DFT results

At the rVV10 level, Bi1 Ge1 Te3 (#148) (+4.5% axial strain along [1-100] at fixed cross-section) (remark: without LO-TO splitting) shows a highest zone-center phonon frequency of 261 cm⁻¹.
According to LDA, Ba1 S1 Se2 (#9) (remark: doubtful: it relaxed to a cell whose proportions differ from the given one's by over 8%; without LO-TO splitting) has a highest zone-center phonon frequency of 287 cm⁻¹.
At the PBEsol level, Ca2LaLu (P4mm) (remark: without LO-TO splitting) shows a highest zone-center phonon frequency of 157 cm⁻¹.
In experiments on unstrained C (diamond, Fd-3m), the highest zone-centre phonon is 1332 cm⁻¹ (single crystal, Raman). According to r²SCAN, cubic diamond (C) (sheared by +3.38% between the [001] and [110] axes) (remark: without LO-TO splitting) has a highest zone-center phonon frequency of 1370 cm⁻¹.
According to PBEsol, ScAuIn (F-43m) (remark: without LO-TO splitting) has a highest zone-center phonon frequency of 196 cm⁻¹.
At the PBEsol level, NbTi2Ru3 (P4/mmm) (on the lattice of ZrTi2Ru3) (remark: without LO-TO splitting) shows a highest zone-center phonon frequency of 309 cm⁻¹.
According to SevenNet-l3i5 (machine-learned potential), Bi2 S6 Sr1 (#162) (remark: without LO-TO splitting) has a highest zone-center phonon frequency of 264 cm⁻¹.
At the PBEsol level, Al2 Ir5 La1 (#139) (remark: without LO-TO splitting) shows a highest zone-center phonon frequency of 370 cm⁻¹.